First-principles data

PBEsol0 run on EuLiTeF in P4/nmm finished: net spin moment = 1.8 μB/atom
TASK run on Co2IrMo in Amm2, no. 38 (remark: doubtful) finished: net spin moment = 0.5 μB/atom
LDA run on Ti2MoCo in P4/mmm finished: net spin moment = 0.0 μB/atom
PBEsol run on MgMnW2O8 in P2, 1 + 1 superlattice (remark: not the ground state) finished: net spin moment = 0.4 μB/atom
PBEsol run on C4Fe2LaY in P1, no. 1, 1 + 1 superlattice (remark: doubtful) finished: net spin moment = 0.0 μB/atom
rSCAN run on Co2MnMoNi4 in P4/mmm, no. 123, 2 + 2 superlattice finished: net spin moment = 0.8 μB/atom
r²SCAN+rVV10 run on TiNi2Pt2 in P2/c, 2 + 2 superlattice finished: net spin moment = 0.3 μB/atom
PBEsol run on Au3Mo in I4/mmm, no. 139 finished: net spin moment = 0.2 μB/atom
HSE06 run on chromium thiochloride, isolated sheet, two layers, parallel, Cl over Cl finished: net spin moment = 1.0 μB/atom
PBEsol+SOC run on Mn2Co2SiGe in P-6m2, 1 + 1 superlattice finished: net spin moment = 0.9 μB/atom
PBEsol run on Cu2Nb in Fd-3m, no. 227 (remark: doubtful) finished: net spin moment = 0.2 μB/atom
HSE06 run on CrCu2SbTe4 in R-3m, no. 166, 1 + 1 superlattice finished: net spin moment = 0.4 μB/atom
LDA run on Co2CuSn in Amm2, no. 38 finished: net spin moment = 0.2 μB/atom
r²SCAN run on Li2MnBr2Cl2 in Cmmm, 1 + 1 superlattice finished: net spin moment = 0.7 μB/atom
LDA run on As2ScSm in R-3m, no. 166 finished: net spin moment = 1.3 μB/atom
HISS run on FeRu2Sc3 in P4/mmm, no. 123 finished: net spin moment = 0.4 μB/atom
LDA run on CoSiSm in P4/nmm, no. 129 finished: net spin moment = 2.0 μB/atom
HSE06 run on AmI6La in P-6, no. 174, 1 + 1 superlattice finished: net spin moment = 0.8 μB/atom
LDA run on FePtRh in I4mm, no. 107 (remark: not the ground state) finished: net spin moment = 0.8 μB/atom
TM run on CrPt2V in P4/mmm, no. 123, 1 + 1 superlattice finished: net spin moment = 0.2 μB/atom
optB88-vdW+U+SOC run on xenotime-type gadolinium(III) arsenate finished: net spin moment = 1.2 μB/atom
PBEsol+SOC run on CsTbS2 in R-3m finished: net spin moment = 1.5 μB/atom
r²SCAN run on Fe4CoIr7 in Cmmm (remark: not the ground state) finished: net spin moment = 1.2 μB/atom
BEEF-vdW run on Al4FeMn in P4/mmm, no. 123 finished: net spin moment = 0.2 μB/atom